DFT results

When bis(ethylcyclopentadienyl)ruthenium adsorbed on a full inhibitor layer of butanethiol (bound by BuSH → C4H9S* + H*; 0.7 per nm²) on dried amorphous SiO2, with strained, exposed Si and 1.4 free OH per nm² (1.45 nm² cell) is calculated with r2SCAN+rVV10 (remark: one patch of a glass that a learned potential made; the slab has a lower form), the d_min(Ru_molecule–H_surface) is 2.56 angstrom, the vertical distance of the precursor's Ru above the undisturbed layer's highest heavy atom is 1.6 angstrom and the Bader net charge of the adsorbate is 0.07 e.